- InPbTe2 (R-3m), (11-20) slab, 4.5 Å film: PBE avg. NN distance rNN 3.015 Å, vertical distance between the film's topmost and bottommost nuclei 2.591 Å, smallest interatomic separation 3.011 Å
- CuAl4 (C2/m), (001) slab, 5.9 Å film: PBE avg. NN distance rNN 2.658 Å, vertical distance between the film's topmost and bottommost nuclei 4.578 Å, smallest interatomic separation 2.599 Å
- ordered Li3Sb0.5As0.5 (R-3m), (10-10) slab, 6.5 Å film: PBEsol avg. NN distance rNN 2.520 Å, vertical distance between the film's topmost and bottommost nuclei 5.974 Å, smallest interatomic separation 2.369 Å
- BaPbSn2F8 (C2/m), sheet, 2 layers: rev-vdW-DF2 avg. NN distance rNN 2.278 Å, thickness excluding van der Waals radii 13.19 Å, average interlayer spacing 6.941 Å
- PdNiGeSi (Pmn21), (100) slab, 10.0 Å film: PBE avg. NN distance rNN 2.358 Å, vertical distance between the film's topmost and bottommost nuclei 8.488 Å, smallest interatomic separation 2.214 Å
- WSiC2 (R3m), (11-20) surface, 7.7 Å film: PBEsol avg. NN distance rNN 1.887 Å, vertical distance between the film's topmost and bottommost nuclei 6.503 Å, smallest interatomic separation 1.800 Å
- Ni2Cu3 (Immm), (001) slab, 12.4 Å film: PBEsol avg. NN distance rNN 2.457 Å, vertical distance between the film's topmost and bottommost nuclei 11.08 Å, smallest interatomic separation 2.433 Å
- ScTaGe4 (F222), (110) surface, 4.5 Å film: PBE avg. NN distance rNN 2.575 Å, vertical distance between the film's topmost and bottommost nuclei 3.185 Å, smallest interatomic separation 2.558 Å